Calculated properties

According to r²SCAN, an added argon atom in amorphous Ta$_{36}$Si$_{14}$N$_{50}$ (in one cell, at the most stable site, with nearby atoms N 2.59, N 2.64, N 2.68, N 2.70, Ta 2.85, Si 2.87, N 2.88, N 2.90, Ta 2.93, N 2.95, Si 2.97, Ta 3.12, Ta 3.16, Ta 3.41 Å away) (remark: a learned potential made the glass) has a vibration frequency of the softest of the three argon modes in a static host of 223 1/cm, a ν$_2$ of Ar (fixed host, ν$_1$ ≤ ν$_2$ ≤ ν$_3$) of 255 1/cm and an Ar vib. freq. (highest of 3, fixed host) of 279 1/cm.